DFT results

r2SCAN run on strontium lanthanum oxide (Sr₂La₂O₅) (Cmce), temperature: 300, carriers: electrons, doping: 19 finished: longitudinal elastic constant supplied to AMSET = 172 GPa
r2SCAN, with independent particles run on scandium hafnium nitride (Sc₃HfN₄) (Cmmm) finished: extinction coefficient κ of the film at a wavelength of 365 nm = 0.85, film RI at 365 nm = 2.79
r2SCAN run on potassium hafnium telluride (KHf₃Te₆) (P-3m1) finished: atomic volume = 32 Å³ per atom
r2SCAN+rVV10 run on defect chalcopyrite HgAl₂S₄ finished: enthalpy of formation = -1.0 eV atom⁻¹
r2SCAN run on orthorhombic perovskite SmScO₃ finished: high-frequency dielectric constant = 4.47, lowest Γ-point optical vibrational wavenumber = 88 cm⁻¹, maximum zone-center phonon frequency with LO-TO splitting = 676 cm⁻¹, lowest IR-active phonon frequency = 102 cm⁻¹, Δn(0) = 0.386
vdW-DF3-opt2 run on Mg₂In₂SeS₄ (P-3m1) finished: magnetic moment per atom = 0.0 μB per atom
r2SCAN run on AlGeO₃ (P-31m) finished: D_calc = 4.21 g/cm³, energy above the convex hull of competing phases = 19 meV atom⁻¹, energy of cohesion = 5.66 eV atom⁻¹
Boltzmann equation in r2SCAN+rVV10 run on scandium telluride (ScTe₂) (Immm) finished: Wigner coherence term as a fraction of the total lattice thermal conductivity at 300 K (r2SCAN, Boltzmann transport) = 4.62 %, mean phonon Γ/ω at 300 K (r2SCAN BTE) = 3.01 %
r2SCAN+U run on CuInF6 (R-3) finished: enthalpy of formation = -2.2 eV atom⁻¹
r2SCAN run on tetragonal Fe3B (I-4) finished: D_calc = 7.50 g/cm³, energy above the convex hull of competing phases = 38 meV atom⁻¹, energy of cohesion = 5.19 eV atom⁻¹, density of states at the Fermi level = 0.50 per eV per atom; vs measured: density = 7.3 g/cm³ (tetragonal, theoretical density)
r2SCAN run on nickel palladium telluride (NiPdTe) (P4/nmm), (001) facet, no spin finished: surface formation energy = 0.5 J m-2
the bands' velocities (r2SCAN, with PBEsol's spin-orbit correction) run on Hf₃ZrBN₃ (R3m), spin-orbit: if heavy finished: bare plasma frequency from the r2SCAN functional, after any correction for spin-orbit effects = 4.91 eV
r2SCAN run on Y4AsS3 (Pm-3m) finished: magnetic moment per atom = 0.0 μB per atom
HSE06 run on TlTaTeO₆ (P312) finished: theoretical energy band gap = 2.8 eV
Boltzmann equation in r2SCAN+U run on potassium cobalt oxide (K₆Co₂O₇) (P2₁/c) finished: mean fractional linewidth ⟨Γ/ω⟩ at T = 300 K from the r2SCAN+U phonon Boltzmann equation = 9.45 %
r2SCAN run on potassium zinc scandium telluride (KZnScTe₃) (Cmcm), (010) facet finished: VBM depth below vacuum = 3.2 eV
r2SCAN+rVV10 run on calcium aluminum arsenide (Ca₃AlAs₃) (Pnma) finished: compression modulus = 52 GPa
r2SCANh run on SrCa₃La₂Sb₂O₁₂ (P1) finished: magnetic moment per atom = 0.0 μB per atom
PBEsol run on zirconium titanium carbide (ZrTiC) (Imma), (011) facet finished: surface formation energy = 2.4 J m-2
r2SCAN with independent particles and HSE06's gap, where absorption reaches 1 per μm run on huntite-type YGa3(BO3)4 (R32) (remark: by direct transitions alone, 0.34 eV above the indirect gap) finished: E(α = 1 μm⁻¹) = 7.08 eV
PET-MAD, anharmonic (SCPH), on a structure that the potential relaxed and DFT didn't run on CuHg2InSe4 (Cm), temperature: 300 finished: static frequency of the softest supercell mode at 300 K from SCPH with an MLIP = 15 cm⁻¹, static-limit frequency of the lowest-lying mode that doubles the unit cell, from SCPH at 300 K with a machine-learned force field = 17 cm⁻¹, static ω(Γ) of the lowest optical mode, if IR-active, at T = 300 K (SCPH, MLIP) = 21 cm⁻¹, degree of anharmonicity at 300 K with zero-point vibrations included (SCPH, ML potential) = 0.34, vibrational free energy at 300 K from SCPH with a machine-learned potential = -60.9 meV atom⁻¹, onset temperature of phonon stability (SCPH, ML potential) = 0.0 K
r2SCAN+U run on NH₄Cu(HSeO₃)₂Cl (P2₁2₁2₁) finished: maximum local magnetic moment = 0.72 Bohr magnetons, μ_0M = 0.00 T, lowest energy among non-FM spin configurations, referenced to FM = -8 meV per magnetic atom
strained cells' levels (r2SCAN, without spin-orbit coupling) run on cesium silver telluride (CsAgTe₂) (C2/m) finished: deformation potential Ξ of the conduction band = 1.1 eV
HSE06 run on AgCuHgSiS₄ (Pc), temperature: 300 finished: phonon thermal conductivity in the direction of highest conductivity at 300 K from HSE06 Boltzmann transport calculations = 1.08 W/mK, HSE06-BTE average κ_lat at 300 K with no isotope scattering = 0.93 W/mK, HSE06-BTE ratio of four-phonon to total scattering for heat-conducting modes at T = 300 K = 25.5 %, MFP below which phonons contribute 50% of κ_lat at 300 K (HSE06, BTE) = 66.3 nm, a-axis lattice thermal conductivity at 300 K (BTE, HSE06) = 1.08 W/mK, phononic thermal conductivity κ_ph parallel to the crystallographic b axis at 300 K from the BTE at the HSE06 level = 0.81 W/mK
r2SCAN+rVV10 run on thorium germanide (Th₃Ge₂) (P4/mbm) finished: compression modulus = 90 GPa
PBEsol run on NiAs-type ScTe, (20-21) facet finished: E_vac − E_F = 3.2 eV
r2SCAN run on Y2O2Te (C2/c), temperature: 300 finished: lattice thermal conductivity along [001] at 300 K obtained by solving the BTE with r2SCAN force constants = 6.17 W/mK
r2SCAN+rVV10 run on stannite CuZn₂GaSe₄ finished: enthalpy of formation = -0.7 eV atom⁻¹
r2SCAN run on rubidium lithium titanium fluoride (RbLiTiF₆) (P2₁/c) finished: atomic volume = 14 Å³ per atom
r2SCAN run on cerium vanadium oxide (Ce₃VO₆) (R-3) finished: phonon MFP at 50% of cumulative κ_L at 300 K from the Boltzmann transport equation with r2SCAN = 70.1 nm, 4ph scattering rate Γ_4ph normalised by the total rate for heat-carrying modes at 300 K (BTE with r2SCAN force constants) = 3.0 %
the Bethe-Salpeter equation (on r2SCAN's bands, from G0W0's gap) run on SrSnGeO₅ (C2/c) finished: theoretical optical gap (first bright exciton, based on the G₀W₀ band gap) = 5.19 eV
r2SCAN run on hafnium copper germanide (Hf₂CuGe₂) (P4/mbm) finished: Δω = ω(compressed) − ω_0 of the highest Raman-active mode at 1% linear compression = 13.1 cm⁻¹